DFT results

crystal	case	theory	remark	result
H diffusion within the Σ5 symmetric tilt grain boundary with (310) boundary plane and [001] tilt axis in fcc Ir	-	GGA-PBEsol	the same calculation in r2SCAN missed its lab check	Q ∥ [001] (incl. any defect formation) 0.28 eV; Q ∥ [1-30] (incl. any defect formation) 0.08 eV; activation energy in the easiest direction minus the bulk value -0.35 eV; activation energy of the triple product sδD_gb minus that of bulk diffusion (easiest direction) -1.11 eV
polar orthorhombic HfO2 (space group Pca2_1) with 12.5% of the cations replaced by Sc and 6.25% by Mo	unstressed, disorder represented by a single Hf26Sc4Mo2O64 quasirandom cell	r²SCAN	not checked against measurements	one third of the trace of the optical dielectric tensor 4.92